Within r2SCAN meta-GGA, a cubic ZrSb(110) slab in #198 (Sb termination above ZrSb) is found to have a displacement of surface antimony atoms away from the middle of the slab of 0.01 Å. Within r2SCAN meta-GGA, a tetragonal Al$_{2}$CuAsSe$_{2}$(100) slab in #119 (Al2CuAsSe2 termination above Al2CuAsSe2) is found to have a displacement of surface copper atoms away from the middle of the slab of -0.66 Å, a displacement of surface aluminum atoms away from the middle of the slab of -0.59 Å and a displacement of surface arsenic atoms away from the middle of the slab of 0.25 Å.